First-principles data

| crystal | case | theory | remark | result |
|---|---|---|---|---|
| SiO₂ on Si₀.₇₅Ge₀.₂₅(001) with the in-plane lattice parameter of the Si₀.₇₅Ge₀.₂₅ fixed to that of Si | Si dangling bond (backed by two Si and one Ge, a centre of the Pb family) near the interface, 0.9 Å into the Si0.75Ge0.25 from interface 1, total charge 0, reaction: Si• + H2 → Si-H + H | HISS + transition-state theory with a kT/h prefactor | one path at one site in one model; the released atom ends up bonded, not free; the same calculation in HSE06 missed its lab check | log10 of the zero-point-corrected forward rate per second (at 125 °C) 1.3; log10 of the zero-point-corrected forward rate per second (at 400 °C) 6.3 |
| trivalent silicon defect bonded to three carbon atoms near the interface of SiO₂ on the polar faces of 4H-SiC | 0.8 Å into the 4H-SiC from interface 1, the Si face, (0001), of 4H-SiC against SiO2, total charge 0, reaction: Si-H + HCl → Si-Cl + H2 | r²SCAN+rVV10 + transition-state theory with a kT/h prefactor | one path at one site in one model; not checked against measurements | log10 of the zero-point-corrected forward rate per second (at 125 °C) -4.0; log10 of the zero-point-corrected forward rate per second (at 400 °C) 3.2; log10 of the zero-point-corrected reverse rate per second (at 125 °C) -3.1; log10 of the zero-point-corrected reverse rate per second (at 400 °C) 3.7 |
| a Si dangling bond (backed by two Si and one O) near the interface of SiO2 on Si(001) | 1.2 Å into the Si from interface 1, total charge 0, reaction: Si-H → H in one of that atom's back bonds | HSE06 + transition-state theory with a kT/h prefactor | one path at one site in one model; this method missed its lab check | log10 of the zero-point-corrected forward rate per second (at 125 °C) -12.8; log10 of the zero-point-corrected forward rate per second (at 400 °C) -2.1 |